Calculated properties

| crystal | symmetry | method | result | measured |
|---|---|---|---|---|
| perovskite strontium tantalum oxynitride | I4/mcm, no. 140 | hybrid DFT (HSE06) | theoretical smallest direct gap 2.05 eV; theoretical energy gap including spin-orbit interaction 1.93 eV; theoretical smallest direct gap including spin–orbit coupling (SOC) 1.93 eV | optical gap 2.1 eV (perovskite, powder, 298 K, diffuse reflectance onset), optical gap 2.1 eV (powder, diffuse reflectance onset) |
| Y5ZnBi2 | Pnma, no. 62 | r2SCAN+rVV10 | 6p orbital population per Bi atom (occupied states) 3.8; mean energy of the filled bismuth 6p states measured from the Fermi level -3.00 eV | - |
| calcium telluride | P6_3/mmc, no. 194 | r2SCAN+rVV10 shifted to the HSE06 gap | refractive index extrapolated to infinite wavelength 2.40; ε∞ 5.78; index of refraction at 589 nm 2.57; static electronic birefringence 0.025; double refraction for 589 nm light 0.020; lowest photon energy with direct absorption coefficient α_dir ≥ 1 μm⁻¹ 3.11 eV | - |
| La3RhPd2Sn3 | P-62m, no. 189 | DFT (r2SCAN) | ρλ figure of merit along the worst transport axis 43.0 ×10⁻¹⁶ Ω m² | - |